| Formula | Symmetry | Functional | Result |
|---|---|---|---|
| La₂SbI₂ | P3̄m1 | vdW-DF-cx | theoretical density 5.66 g/cc; DOS at E_F 0.39 per eV per atom |
| MnLiKTe₂ | I4̄m2 | r2SCAN+rVV10 | theoretical density 4.09 g/cc; cohesive energy (E_coh) 3.23 eV atom⁻¹ |
| Ba5Cd2Sb4O2 | C2/m | DFT-r2SCAN | theoretical density 6.06 g/cc; energy above the convex hull of competing phases -17 meV atom⁻¹; cohesive energy (E_coh) 3.70 eV atom⁻¹ |
| Li₄SiTe₄ | I4̄2m | DFT-r2SCAN | theoretical density 3.63 g/cc; cohesive energy (E_coh) 3.00 eV atom⁻¹ |